Crystal, Space group, System, Functional, Remark, Energy of formation [eV]
monoclinic Ti₃Bi, #5, "neutral bismuth vacancy (V_{Bi}), 32-atom supercell, Ti-rich conditions", DFT-PBEsol, -, 1.82
trigonal Ga₉NAs₈, #157, "neutral arsenic vacancy (V_{As}) (site 3 of 3), 36-atom supercell, referenced to the pure elements", vdW-DF3-opt2, doubtful: it includes the strain energy of another functional's geometry, 2.42
tetragonal europium dicarbide, #139, "neutral europium vacancy (V_{Eu}), 24-atom supercell, C-rich conditions", SevenNet-l3i5 (machine-learned potential), -, 4.34
tetragonal ScRh₂Si, #139, "neutral antisite scandium on the rhodium sublattice (Sc_{Rh}), 32-atom supercell, referenced to the pure elements", DFT-PBEsol, -, 1.72
orthorhombic TiTaIr₂Co₄, #25, "neutral cobalt vacancy (V_{Co}) (site 1 of 4), 32-atom supercell, referenced to the pure elements", DFT-PBEsol, -, 2.48
orthorhombic CaScCuS₂Te, #63, "neutral calcium vacancy (V_{Ca}), 36-atom supercell, referenced to the pure elements", r2SCAN+SOC, doubtful: it includes the strain energy of another functional's geometry, 3.92
tetragonal SrScPt₂In, #119, "neutral carbon at an interstitial site (Cᵢ), 25-atom supercell, referenced to the pure elements", DFT-r2SCAN, -, 1.58
triclinic Ba₈SrPt₄, #2, "neutral carbon at an interstitial site (Cᵢ), 26-atom supercell, referenced to the pure elements", DFT-PBEsol, -, 2.18
tetragonal La₂MnRh₄Ge₃, #115, "neutral rhodium vacancy (V_{Rh}) (site 2 of 3), 30-atom supercell, referenced to the pure elements", PET-OMat-S (machine-learned potential), not the ground state, 2.01
Nb2CuC, P63/mmc, "neutral C vacancy, 32-atom cell, from the pure elements", r2SCAN+D3(BJ)-ATM, -, 2.52
tetragonal Pd₁₄InSb, #123, "neutral palladium vacancy (V_{Pd}) (site 2 of 5), 32-atom supercell, referenced to the pure elements", DFT-HSE06, doubtful: it includes the strain energy of another functional's geometry, 1.36
trigonal Ta₂Nb₄C₃N₃, #164, "neutral niobium vacancy (V_{Nb}) (site 1 of 2), 48-atom supercell, referenced to the pure elements", r2SCAN+SOC, doubtful: it includes the strain energy of another functional's geometry, 2.64
monoclinic NiAgCu₂Al₆, #8, "neutral aluminum vacancy (V_{Al}) (site 5 of 6), 30-atom supercell, referenced to the pure elements", optB88-vdW, doubtful: it includes the strain energy of another functional's geometry, 0.42
Cu4TeSe5, Pmmn, "neutral Te vacancy, 40-atom cell, from the pure elements", DFT-PBEsol, -, 0.62
tetragonal Ir₂Zn₂B, #127, "neutral zinc vacancy (V_{Zn}), 40-atom supercell, referenced to the pure elements", optB88-vdW, doubtful: it includes the strain energy of another functional's geometry, 0.90
monoclinic Ni₆AlTe₂, #8, "neutral tellurium vacancy (V_{Te}) (8-fold site), 36-atom supercell, referenced to the pure elements", DFT-HSE06, doubtful: it includes the strain energy of another functional's geometry, 3.19